TASK run on As dangling bond (backed by two Ga and one As) with O in place of the As near the interface of Al2O3 on As-terminated GaAs(001), 1.2 Å into the GaAs from interface 2, the lower As-terminated (001) face of GaAs against Al2O3 (remark: one site in one model; one charge is only metastable; the defect moves or rebonds away from this site; the same calculation in HSE06 missed its lab check) finished: +2/+1 trap level above the GaAs valence band edge = -0.62 eV, +1/-1 trap level above the GaAs valence band edge = -0.07 eV